Computed values

When a surface Si atom (bonded to 3 N, and to C of the adsorbate; 0.9 Å below the adsorbate-free surface's top heavy atom) beside reacted C2H4 (inserted into a surface Si-N bond) on a-Si3N4 with 4.3 NH2/nm² and 4.3 NH/nm² (surface coverage 0.86 nm⁻²) is calculated with r²SCAN+rVV10 (remark: one small patch, and a learned potential made the glass; the surface is metastable, as it has a lower form; other products may be lower), the shortest Si-N bond distance is 1.75 angstrom, the d_max(Si–N) is 1.77 angstrom and the surface–adsorbate Si–C bond length is 1.85 angstrom.